CNaO5Pu in P63/mmc, (11-20)-plane biaxial strain: +2.4% by hybrid DFT (HSE06) → computed band gap 4.37 eV
Co2Cu7Sn3 in Imm2 by HISS → computed band gap 0.00 eV
CF6Ga4O in R3m, under an applied pressure of 1 GPa by DD-r2SCANH+SOC → computed band gap 5.89 eV
GeLiZn in P63/mmc by r2SCAN+SOC → computed band gap 0.00 eV
2H-SZn by hybrid DFT (HSE06) → computed band gap 3.35 eV; vs experiment: band gap 3.91 eV (2H, 2 K, gap at Gamma)
Ge4STe3 in R3m, +1% biaxial strain in the (0001) plane, other dimensions held by DFT (r2SCAN) → computed band gap 0.39 eV
BaFe4O7 in P63/m, +2.25% [1-100] uniaxial strain by hybrid DFT (HSE06) (remark: not the ground state) → computed band gap 2.46 eV
Co2Ge2U in I4/mmm, (001)-plane biaxial strain: +1.6% by hybrid DFT (HSE06) → computed band gap 0.00 eV; vs experiment: unstrained Co2Ge2U (LT, ThCr2Si2 type, I4/mmm): band gap 0 eV (a metal, no gap)
MnP-type AsMo, (001)-plane biaxial strain: +1% by DFT (r2SCAN) → computed band gap 0.00 eV
AsLi3Se4 in P-43m by DFT-PBEsol → computed band gap 0.00 eV
BaMnO6Os in P312, (0001)-plane biaxial strain: -3% by hybrid DFT (HSE06) (remark: doubtful) → computed band gap 0.00 eV
CdO2Sn in Pmm2, under an applied pressure of 16 GPa by HSE06+D3(BJ) → computed band gap 0.00 eV